When the carbon-nitrogen pair (C_O–N_O) in ferroelectric orthorhombic HfO₂ (charge 0, spin 1/2, on the O site with 4 Hf at a mean 2.18 Å and the O site with 4 Hf at a mean 2.18 Å, about C1 symmetry, nucleus: O with 3 Hf at 2.04 to 2.15 Å, 2.73 Å from the atom with the most spin) is calculated with HSE06 (remark: the electron may be partly the host's own), the principal ¹⁷O hyperfine value (smallest in size) is -3.86 MHz, the principal ¹⁷O hyperfine value (middle in size) is -3.91 MHz, the principal ¹⁷O hyperfine value (largest in size) is -17.2 MHz and the core-polarization part of the isotropic ¹⁷O hyperfine coupling is 3.31 MHz. When the lanthanum-silicon pair (La_Al–Si_Al) in α-Al₂O₃ (charge 0, spin 1/2, about C1 symmetry, nucleus: O with 2 Al at 1.71 to 1.80 Å and 1 La at 2.09 Å, 2.35 Å from the atom with the most spin) is calculated with HSE06 (remark: this charge is never the stable one), the principal ¹⁷O hyperfine value (smallest in size) is -87.8 MHz, the principal ¹⁷O hyperfine value (middle in size) is -88.1 MHz, the principal ¹⁷O hyperfine value (largest in size) is -131 MHz and the core-polarization part of the isotropic ¹⁷O hyperfine coupling is 10.1 MHz. When a carbon interstitial defect in β-Ga₂O₃ (space group C2/m) (charge +1, spin 1/2, about C1 symmetry, nucleus: O with 1 C at 1.40 Å and 2 Ga at 1.93 to 2.10 Å, 1.4 Å from the atom with the most spin) is calculated with HSE06 (remark: this charge is never the stable one), the principal ¹⁷O hyperfine value (smallest in size) is -0.10 MHz, the principal ¹⁷O hyperfine value (middle in size) is -2.66 MHz, the principal ¹⁷O hyperfine value (largest in size) is -44.6 MHz and the core-polarization part of the isotropic ¹⁷O hyperfine coupling is 9.88 MHz. When the phosphorus-vacancy pair (P_Si–V_Hf) in hafnon (HfSiO₄) (charge 0, spin 1/2, about C1 symmetry, nucleus: O with 1 Si at 1.63 Å and 2 Hf at 2.11 to 2.26 Å, 2.85 Å from the atom with the most spin) is calculated with HSE06 (remark: this charge is never the stable one), the principal ¹⁷O hyperfine value (smallest in size) is -0.41 MHz, the principal ¹⁷O hyperfine value (middle in size) is -0.51 MHz, the principal ¹⁷O hyperfine value (largest in size) is -9.23 MHz and the core-polarization part of the isotropic ¹⁷O hyperfine coupling is 2.13 MHz.